Computed values

We ran PBEsol on HSE06 geometries on Mo on In's site next to Si on In's site in bixbyite In2O3 [Ia-3] (charge +2, spin 1, on the In site with 6 O at a mean 2.19 Å and the In site with 6 O at a mean 2.19 Å, about C1 symmetry, nucleus: In with 6 O at 2.12 to 2.33 Å, 3.4 Å from the atom with the most spin) and found that its e²Qq/h of ¹¹⁵In is -106 MHz and its ∫(ρ↑ − ρ↓) dV over the atom's Voronoi cell is 0.002 electrons.